a-In-Ga-O (cation ratio In:Ga = 1:5), Ga atom (bonded to 4 O; 2.70 Å from the defect) at interstitial H (charge +1; as a hydroxyl; nearest metals Ga at 2.5 Å, Ga at 2.5 Å, Ga at 2.7 Å, Ga at 2.8 Å and Ga at 3.1 Å) / HSE06 on r2SCAN geometries (remark: such values missed their lab check; a learned potential made the glass) / quadrupole coupling C_Q of ⁷¹Ga: -17.5 MHz